DFT results

When the Nb–Lu complex (Nb_Hf–Lu_Hf) in monoclinic HfO2 (charge -1, spin 1/2, about C1 symmetry, nucleus: O with 1 Nb at 2.02 Å and 2 Hf at 2.07 to 2.12 Å, 2.02 Å from the atom with the most spin) is calculated with DD-PBE0 on HSE06 geometries (remark: the sign means little, as η is near 1), the quadrupole coupling eQVzz/h of ¹⁷O is -1.52 MHz.
We ran HSE06 on r2SCAN geometries on a Ga atom (bonded to 4 O; 3.24 Å from the defect) at an O vacancy holding one H (charge -1; as H on metal; the missing O was bonded to 3 Ga; nearest metals Ga at 1.6 Å, Ga at 1.7 Å, Ga at 2.1 Å, Ga at 3.4 Å and Ga at 3.5 Å) in amorphous oxide with a metal composition of In:Ga:Zn = 1:4:1 (remark: such values missed their lab check; a learned potential made the glass; metals trap two of the electrons, and in HSE06 such forms are almost never as stable as charge +1; the sign means little, as η is near 1) and found that its quadrupole coupling C_Q of ⁷¹Ga is -10.2 MHz.